First-principles data

sphalerite-structure AlN:(Zn,V) with 33.3 at.% Zn and 16.7 at.% V relative to all cations, 0 GPa, Al₂₄Zn₁₆V₈N₄₈ quasirandom supercell, single configuration; r2SCAN+rVV10; effective number of nearest neighbors of N 3.6; average first-shell bond length of N 1.895 Å
vacancy-compensated Be-substituted B1-Al₀.₇₅Sc₀.₂₅N (dopant cation fraction 12.5%, 4.17% of N sites empty), 0 GPa, Al₃₀Sc₁₂Be₆N₄₆ quasirandom supercell, single configuration; r2SCAN+rVV10; effective number of nearest neighbors of N 5.0; average first-shell bond length of N 2.005 Å
wurtzite AlN alloyed with Zn and Hf at 4.17% and 4.17% of the cation sites, respectively, 0 GPa, Al₄₄Zn₂Hf₂N₄₈ quasirandom supercell, single configuration; r2SCAN+rVV10; effective number of nearest neighbors of N 3.9; average first-shell bond length of N 1.900 Å
wurtzite AlN alloyed with Ga and Y at 4.17% and 4.17% of the cation sites, respectively, 0 GPa, Al₄₄Ga₂Y₂N₄₈ quasirandom supercell, single configuration; r2SCAN+rVV10; effective number of nearest neighbors of N 3.9; average first-shell bond length of N 1.900 Å